crystal; symmetry; theory; enthalpy of formation [eV per atom]
Al5Sb3Te3; Pmm2; r2SCAN; -0.4